{"compound": "AbC/BcA-stacked SnSSe over SnSe2 (Se, Sn and S planes from the bottom up)", "system": "registry given bottom first, anions in caps, strained to a shared lattice constant a", "method": "optB86b-vdW", "remark": "not checked against measurements; sensitive to the choice of valence shells", "relative energy with respect to AbC AbC stacking [meV per unit cell]": 27.63, "interlayer distance between facing atomic planes [Å]": 3.136}
{"compound": "parallel bilayer of CdI2-type ZnCl2 on HfS2 midway between AbC AbC and AbC BcA stacking", "system": "registry given bottom first, anions in caps, strained to a shared lattice constant a", "method": "rev-vdW-DF2", "remark": "not checked against measurements", "relative energy with respect to AbC AbC stacking [meV per unit cell]": 15.95, "interlayer distance between facing atomic planes [Å]": 3.146, "ΔV (top vacuum − bottom vacuum) [mV]": 72.1}